MACE-MPA-0 (machine-learned potential) gives ZnHg2Se2Te (P1) a formation energy of -0.3 eV/atom.
LDA predicts that CoPt3Al4 (R3, No. 146) (remark: doubtful: it includes the strain energy of another functional's geometry) has a formation energy of -0.9 eV/atom.
MS-B86bl predicts that Cs3RbSe12 (P1, No. 1) (remark: doubtful: it includes the strain energy of another functional's geometry) has a formation energy of -0.5 eV/atom.
MACE-MPA-0 (machine-learned potential) gives Ni5Ru3 (Amm2, No. 38) a formation energy of 0.1 eV/atom.
MACE-MPA-0+D3(BJ) (machine-learned potential) predicts that CaThI6 (C2/m) has a formation energy of -1.7 eV/atom.
WC predicts that Sr2ZnAsSb (Cmc21) has a formation energy of -1.0 eV/atom.
r²SCAN+D3(BJ) gives TaW6 (R-3, No. 148) (remark: doubtful: it includes the strain energy of another functional's geometry) a formation energy of -0.1 eV/atom.
rMS-RPBEl gives Sc4Ir2CuAgAl8 (Cm, No. 8) (remark: doubtful: it includes the strain energy of another functional's geometry) a formation energy of -0.7 eV/atom.